* amorphous Si3N4 surface with 4.3 NH2 nm⁻² and 4.3 NH nm⁻², reaction N-H* + PCl3 → N-PCl2* + HCl, 1.16 nm² surface unit cell: r2SCAN+rVV10 (remark: its edge-sharing tetrahedra may be unusually reactive; one patch of a glass that a learned potential made; the slab has a lower form) length of the new P-N bond in the product 1.62 Å
* NH2/OH/NH-terminated amorphous Si2N2O (1.7, 3.4 and 3.4 groups/nm², respectively), reaction N-H* + PCl3 → N-PCl2* + HCl, 1.18 nm² surface unit cell: r2SCAN+rVV10 (remark: its edge-sharing tetrahedra may be unusually reactive; one patch of a glass that a learned potential made; the slab has a lower form) length of the new P-N bond in the product 1.66 Å